Computed values

We ran r2SCAN on slip by 1/6[11-2] on (111) in ZnTe (F-43m) (in the glide set, with 2×10²⁰ free electrons per cm³) and found that its magnitude of the slip displacement vector is 2.496 Å.
We ran r2SCAN on 1/2[1-11](110) slip in cubic CuPd (Pm-3m) and found that its magnitude of the slip displacement vector is 2.581 Å.
We ran r2SCAN on slip by 1/6[11-2] on (111) in InP (F-43m) (in the glide set, beside an intrinsic fault, as in twinning) and found that its magnitude of the slip displacement vector is 2.412 Å.
When 1/6[11-2](111) slip in cubic InSb (indium monoantimonide) (F-43m) (glide set, ε⊥ = +3% (tension positive), work against the corresponding fixed normal stress included) is calculated with r2SCAN, the magnitude of the slip displacement vector is 2.676 Å.
We ran r2SCAN on 1/2[1-10](111) slip in cubic SiC (carborundum) (F-43m) (shuffle plane, n-type with a carrier density of 2×10²⁰ cm⁻³) and found that its magnitude of the slip displacement vector is 3.080 Å.
We ran r2SCAN on 1/2[1-10](111) slip in cubic GaAs (gallium monoarsenide) (F-43m) (shuffle plane, n-type with a carrier density of 10×10²⁰ cm⁻³) and found that its magnitude of the slip displacement vector is 4.008 Å.
We ran r2SCAN on slip by [0001] on (10-10) in BeO (P63mc) (between atomic planes 1.55 Å apart) and found that its magnitude of the slip displacement vector is 4.371 Å.
When 1/2[110](001) slip in cubic PbS (lead sulphide) (Fm-3m) (interplanar spacing 2.99 Å at the slip plane) is calculated with r2SCAN, the magnitude of the slip displacement vector is 4.225 Å.
When 1/6[11-2](111) slip in cubic C (carbon) (Fd-3m) (glide-set plane, n-type with a carrier density of 10×10²⁰ cm^-3) is calculated with r2SCAN, the magnitude of the slip displacement vector is 1.453 Å.
We ran r2SCAN on 1/3[-1-123](11-22) slip in hexagonal Mg (elemental magnesium) (P6_3/mmc) and found that its magnitude of the slip displacement vector is 6.059 Å.
When 1/2[1-10](110) slip in cubic Au (gold) (Fm-3m) is calculated with r2SCAN, the magnitude of the slip displacement vector is 2.916 Å.
We ran r2SCAN on slip by 1/6[11-2] on (111) in GaSb (F-43m) (in the glide set, under 3% tensile strain along the plane's normal, counting the work against that constant stress) and found that its magnitude of the slip displacement vector is 2.504 Å.